## monoclinic HfO2 (P21/c), S on O's site next to a vacancy of O, on the O site with 3 Hf neighbours at a mean 2.08 Å and the O site with 3 Hf neighbours at a mean 2.08 Å, net spin 0 μB at charge 0 and 1 μB at charge -1, in a metastable form at charge 0
DFT-r2SCAN results
remark: one charge is never the lowest (negative U); the host also self-traps holes; such values missed their lab check
PL band width W(0 K) for hole capture by the -1 state: 0.45 eV

## cubic diamond (C), substitutional Ti (Ti<sub>C</sub>), net spin 0 μB at charge 0 and 1 μB at charge -1
DFT-HSE06 results
remark: such values missed their lab check
PL FWHM (0 K, electron capture, initial charge 0): 0.19 eV

## HfZrO<sub>4</sub> (hafnium zirconium oxide) (Pc, No. 7), Rh on the Hf site (Rh<sub>Hf</sub>), net spin 2 μB at charge +1 and 1 μB at charge 0
DFT-HSE06 results
remark: such values missed their lab check
PL FWHM (0 K, electron capture, initial charge +1): 0.49 eV